DFT results

* ZnInAsTe (Pmm2, no. 25): r2SCAN+rVV10 net magnetization 0.0 μB per atom
* intermetallic WRu₃ (P6₃/mmc, no. 194): r2SCAN meta-GGA ΔHf -0.1 eV/atom
* InSbS4 (P2/m), neutral S vacancy: r2SCAN+rVV10 vacancy-induced Δμ_tot 0.00 μB
* Cs₂PbBr₆ (cesium lead bromide) (Fm3̄m, no. 225), (210) surface plane: r2SCAN+rVV10 (remark: perhaps lowered by a distortion) surface energy per unit area 0.3 J/m^2
* AlAs (aluminum arsenide), (110) surface plane: band alignment in G0W0 (on r2SCAN's bands) quasiparticle ionisation energy (IE) from G_0W_0 6.36 eV, G0W0 electron affinity 3.92 eV, G0W0 driving force for photocatalytic hydrogen evolution at pH 7 0.11 eV, OER overpotential χ(O₂) supplied by the G₀W₀ valence band edge at pH 7 1.11 eV, lower of the G0W0 driving forces for HER and OER on the most stable facet at pH 7 0.11 eV; vs measured: AlAs (F-43m): ionisation energy = 6 eV, electron affinity = 3.5 eV (approximate value)
* orthorhombic CaTiO3 (Pnma), (100) surface: r2SCAN meta-GGA surface energy per unit area 1.1 J/m^2
* Hf₃N₂ (hafnium nitride) (P6₃mc, no. 186): r2SCAN meta-GGA density 13.50 g/cm3, E_hull (compound itself excluded from the hull) 45 meV atom⁻¹, cohesive energy per atom 7.30 eV/atom, density of states at the Fermi level 0.33 per eV per atom
* Ag2HgSiTe4 (I-42m), (001) surface: the study of adsorption in HSE06+D4 (starting from r2SCAN+rVV10's structures) adsorption energy of sulfur from HSE06 with the D4 dispersion correction 0.79 eV, E_ads(O) − E_ads(S) (HSE06+D4) 0.072 eV
* La₄SiO₂ (I4/mmm, no. 139), (103) surface plane: r2SCAN meta-GGA workfunction 2.8 eV
* Ti8C3N2 (C2/m), (221) surface: r2SCAN meta-GGA workfunction 3.7 eV
* SrYScTe₄ (strontium yttrium scandium telluride) (Pnma, no. 62), (100) surface plane, against: water: HSE06, as a correction to r2SCAN+rVV10 ionisation energy calculated with HSE06 4.46 eV, HSE06 electron affinity 3.41 eV
* DyIr₂Si₂ (dysprosium iridium silicide) (P4/nmm, no. 129): r2SCAN meta-GGA shear elastic modulus 71 GPa, Young's modulus E 190 GPa
* SnS₂ (tin sulfide) (Fd3̄m, no. 227), Lu-on-Sn substitution (Lu(Sn)): the study of a defect (r2SCAN, against HSE06's band edges) ΔHf of the defect at EF = E_VBM + Eg/2 in its most favorable growth limit 1.17 eV
* Sr₂Cu₂ZnO₂S₂ (I4/mmm, no. 139): HSE06 hybrid DFT cell volume per atom 16 Å3/atom
* intermetallic Pd₇Sn₄ (P3₁21, no. 152): r2SCAN meta-GGA bulk modulus B0 136 GPa
* cubic PbTiO₃ (Pm3̄m, no. 221): r2SCAN meta-GGA (remark: with spin-orbit coupling) E_hull (compound itself excluded from the hull) 35 meV atom⁻¹
* Ba₇Sb₃O₂ (I4/mmm, no. 139), (110) surface plane: r2SCAN meta-GGA surface energy per unit area 0.4 J/m^2
* Al₇V₂₄BO₇₂ (P1̄, no. 2): r2SCAN meta-GGA density 2.85 g/cm3, E_hull (compound itself excluded from the hull) 39 meV atom⁻¹, cohesive energy per atom 5.94 eV/atom
* Cs7CaPd4I24 (Cm): HSEsol density 5.17 g/cm3, E_hull (compound itself excluded from the hull) 44 meV atom⁻¹
* TiSi2O6 (C2/c), Al on Si's site: r2SCAN, against HSE06's band edges acceptor CTL w.r.t. VBM 1.58 eV, ionization energy of the deepest defect level, measured from the nearer band edge 1.58 eV
* CaLaMnSbO₆ (Pc, no. 7): r2SCAN+U ΔHf -2.7 eV/atom
* Tl₂Hf₅N₃ (thallium hafnium nitride) (R3̄m, no. 166), (011̄2) surface plane: r2SCAN meta-GGA workfunction 3.5 eV
* perovskite ZnGeO₃ (Pnma, no. 62): HSE06 hybrid DFT (remark: or more) minimum same-k energy spacing from the lowest conduction band to the next near the conduction band minimum in HSE06 3 eV
* Pu2Rh2Bi (P4/mbm): r2SCAN+rVV10 ΔHf -0.6 eV/atom
* LaNiCuSi₂ (lanthanum nickel copper silicide) (I4̄m2, no. 119), (102) surface plane, non-spin-polarized: r2SCAN meta-GGA surface energy per unit area 1.4 J/m^2
* MnNi₇As₂ (manganese nickel arsenide) (I4/mmm, no. 139), (001) surface plane: r2SCAN meta-GGA workfunction 4.3 eV
* Nb2BeGe (Amm2): r2SCAN meta-GGA bulk modulus B0 185 GPa
* ordered Na₀.₅Li₀.₅Bi (P4/mmm, no. 123), (111) surface plane: r2SCAN meta-GGA workfunction 3.6 eV
* AuSc₃O₆ (gold scandium oxide) (P1̄, no. 2): r2SCAN meta-GGA shear elastic modulus 80 GPa, Young's modulus E 210 GPa
* ordered Mg₀.₅Zn₀.₅Te₀.₅Se₀.₅ (R3m, no. 160): G0W0 with spin-orbit coupling calculated band-gap energy 2.8 eV
* intermetallic SrAu₁₁Tl (C2/m, no. 12): r2SCAN meta-GGA cell volume per atom 20 Å3/atom
* Y₁₇CrZr₆O₃₆ (yttrium chromium zirconium oxide) (P1, no. 1): r2SCAN meta-GGA cell volume per atom 14 Å3/atom